Simulation summary

Compound  Space group  Method  Remark  Energy of mixing ΔE_mix (reference states: SnSi₃ and SnPb₃, both in space group R3m) [meV/atom]
Sn₂Pb₅Si  R3m  DFT-PBEsol  doubtful: the cell and its end members may not have kept one structure  78.77